With r2SCAN+rVV10, we obtain for a surface W atom (bonded to 10 W, and to Cl of the adsorbate; level with the adsorbate-free surface's top heavy atom) beside intact adsorbed MoO2Cl2 on clean W(110) (adsorbed at a surface density of 0.88 × 10¹⁴ per cm²) (remark: partly dissociated, with a bond stretched by over 18%; at best metastable, as a reacted form is lower) a shortest bond length W-W of 2.70 Å, a longest bond length W-W of 3.19 Å and a bond length W-Cl (to the adsorbate) of 2.73 Å.